Simulation summary

Calculations on KCo4Al2As2 (P4/mmm) with r²SCAN yield a mass per unit volume of 5.52 g/cm³, an E_compound − E_competing phases of 117 meV/atom, an atomisation energy per atom of 3.96 eV per atom and an electronic density of states at the Fermi level N(E_F) of 0.41 per eV per atom.
With r2SCAN+rVV10, we obtain for Zn(NH2)F (I212121, #24) a mass per unit volume of 3.35 g/cm³, an E_compound − E_competing phases of 7 meV/atom and an atomisation energy per atom of 3.48 eV per atom.
Calculations on Au5Bi2Sb4 (P-3m1, #164) with r2SCAN+D4 yield a mass per unit volume of 11.58 g/cm³, an E_compound − E_competing phases of 46 meV/atom and an electronic density of states at the Fermi level N(E_F) of 0.40 per eV per atom.
With r2SCAN+rVV10, we obtain for Sr3Mg3Te2O12 (Ia-3d, #230) a mass per unit volume of 4.89 g/cm³, an E_compound − E_competing phases of 48 meV/atom and an atomisation energy per atom of 5.04 eV per atom.